Simulation summary

formula  space group  functional  result
PaUAs4  P4mm, No. 99  r²SCAN  density of states at the Fermi level 0.46 per eV per atom
Zr6Au5In  Immm, No. 71  r²SCAN  orbital-resolved DOS at EF for Zr 4d (eV⁻¹ per Zr atom) 1.16; orbital-resolved DOS at EF for Au 5d (eV⁻¹ per Au atom) 0.14; orbital-resolved DOS at EF for In 5s (eV⁻¹ per In atom) 0.029; orbital-resolved DOS at EF for In 5p (eV⁻¹ per In atom) 0.36
Ti2AsTe6  C2/m  r2SCAN+rVV10  magnitude of e²qQ/h at the As site 32.5 MHz; As NQR frequency ν_NQR (highest line) 17.9 MHz
Y2Pt6CuB  R-3m  r²SCAN  orbital-resolved DOS at EF for Y 4d (eV⁻¹ per Y atom) 0.39; orbital-resolved DOS at EF for Pt 5d (eV⁻¹ per Pt atom) 0.24; orbital-resolved DOS at EF for Cu 3d (eV⁻¹ per Cu atom) 0.13; orbital-resolved DOS at EF for B 2p (eV⁻¹ per B atom) 0.28
Cu6Zn5Si  Cmmm, No. 65  r²SCAN  Bader volume averaged over Cu sites 12.4 Å3; Bader volume averaged over Zn sites 12.1 Å3; Bader volume averaged over Si sites 13.9 Å3
Ca2AgNi2V3O12  I41/acd  r2SCAN+U  electron band mass 18.00 m0
NbPdGe  Pnma, No. 62  r²SCAN  reflectance at 450 nm 48 %; reflectance at 550 nm 54 %; reflectance at 633 nm 53 %; reflectance at 650 nm 52 %
Sc3MgN  Pm, No. 6  r²SCAN  fractional change in magnetic moment per fractional change in volume 0.64; bulk modulus −V(∂P/∂V) 73.9 GPa
CaSc2Au3  P4/mmm, No. 123  r²SCAN  Vzz(Ca) -1.82 ×10²¹ V/m²; Ca quadrupolar asymmetry parameter ηQ 0.00; magnitude of e²qQ/h at the Ca site 1.79 MHz; Ca NQR frequency ν_NQR (highest line) 0.384 MHz; Vzz(Sc) 0.73 ×10²¹ V/m²; Sc quadrupolar asymmetry parameter ηQ 0.00
Nb2CrFe  P4/mmm  r²SCAN  magnitude of e²qQ/h at the Cr site 7.14 MHz; Cr NQR frequency ν_NQR (highest line) 3.57 MHz; Vzz(Fe) 0.62 ×10²¹ V/m²; Fe quadrupolar asymmetry parameter ηQ 0.00
VMo4Rh5  Pmmm  r²SCAN  CIE 1976 lightness 85; a* (CIELAB colour) 0.00; color parameter b* -1; chroma in the CIE L*a*b* colour space 1
InGa3Sb4  P-43m, No. 215  r2SCAN+rVV10  bulk elastic modulus 53 GPa
MoNi4Pt3  I4/mmm, No. 139  r²SCAN  ⟨q_Bader⟩(Mo) 0.96 e; ⟨q_Bader⟩(Ni) 0.18 e; ⟨q_Bader⟩(Pt) -0.57 e
phosphorus  P2/m, No. 10  r2SCAN+rVV10  nearest-neighbour P–P distance 2.21 angstrom
Ir3Pt  P4/mmm  r²SCAN  ħω_p (intraband, unscreened) 8.12 eV; smallest principal Drude plasma energy ħω_p 7.33 eV; LSPR quality factor −ε′/ε″ (λ = 633 nm) 0.82; opaque-surface solar absorptance α_sol 19 %; T_lum (film thickness 10 nm) 10 %; spectral width of the indefinite-permittivity range 0.00 eV
EuGaTeO6  P312, No. 149  r²SCAN  distance to the convex hull 0.0 meV per atom; cohesive energy Ec 4.74 eV/atom; mass density 6.48 g/cc; formation energy with SOC -2.039 eV/atom
NiPdPtAl  Pmmm, No. 47  r²SCAN  CIE 1976 lightness 84; a* (CIELAB colour) -1; color parameter b* 4; chroma in the CIE L*a*b* colour space 4
Rb2K2HgP2  R-3m  r2SCAN+rVV10  electron effective mass for density of states calculations 0.32 m0; effective DOS Nc (T = 300 K) 4.5e+18 cm^-3; energy separation between the two lowest conduction bands 1.57 eV; effective mass (holes) 2.5 m0; hole DOS mass mdh 5.3 m0; valence band effective density of states Nv at room temperature 3.1e+20 cm^-3
K3La2CeSe6  C2/m, No. 12  r2SCAN+rVV10 shifted to the HSE06 gap  photon energy hν at the 1 per micron onset of direct absorption 3.21 eV; computed onset energy in excess of the band gap Eg 0.24 eV; photon energy hν at the 10 per micron onset of direct absorption 5.11 eV; optical absorption coefficient for vertical transitions at a wavelength of 589 nm 0.00 per μm; ideal PCE at 0.5 μm absorber thickness (direct transitions only) 1.1 %
C5H16ClN2O4PPd  P-1  r2SCAN+rVV10  2p-projected electron count per N site in the occupied bands 3.8; normalized first moment of the occupied N 2p projected density of states about the VBM -6.25 eV; 1s-projected electron count per H site in the occupied bands 0.6; normalized first moment of the occupied H 1s projected density of states about the VBM -5.79 eV; 4d-projected electron count per Pd site in the occupied bands 8.7; normalized first moment of the occupied Pd 4d projected density of states about the VBM -1.77 eV
La3Pt2Zn4  C2/m, No. 12  r²SCAN  imaginary part of the interband dielectric function at 0.5 eV 95; imaginary part of the interband dielectric function at 0.75 eV 65; imaginary part of the interband dielectric function at 1 eV 45; imaginary part of the interband dielectric function at 1.25 eV 31; imaginary part of the interband dielectric function at 1.5 eV 22; imaginary part of the interband dielectric function at 2 eV 9.3
CuPt2RhO6  Cmmm, No. 65  r2SCAN+U  magnetic moment at the Cu site 0.62 μB; magnetic moment at the Rh site 0.45 μB
AgAs3O8  C2/m  r²SCAN  K/μ 1.75; longitudinal speed of sound 4.12 km/s; transverse wave speed cT 2.35 km/s; mean sound velocity vm 2.61 km/s; Debye temperature TD 329 K; minimum phonon thermal conductivity 0.88 W m-1 K-1
LaCu2Al3  Cmcm, No. 63  r²SCAN  magnitude of e²qQ/h at the Cu site 8.96 MHz; Cu NQR frequency ν_NQR (highest line) 4.61 MHz